Simulation summary

Crystal; Space group; System; Method; Remark; Result
InP (indium phosphide); F-43m, No. 216; γ-line for a rigid shift of 1/2[1-10] on the (111) plane, in the shuffle set, with 10×10²⁰ free electrons per cm³; LDA on r²SCAN geometries; not checked against measurements; γ_usf with in-plane atomic positions held fixed and relaxation along the plane normal 696 mJ/m²
gas-phase reaction of RhCl(PF3) with N2H4 giving the oxidative-addition product Rh(NH2)2Cl(PF3); -; -; ωB97X-D3(BJ); the path may end in a higher isomer of the product; "N···N separation in the product (cleaved bond) 3.60 Å; product Mayer bond order (MBO) for the broken N–N bond 0.20; length of the newly formed Rh–N bond in the product 1.86 Å; Rh–N Mayer bond order in the product (new bond) 1.18; Hirshfeld partial charge on Rh in the reaction product 0.36 e"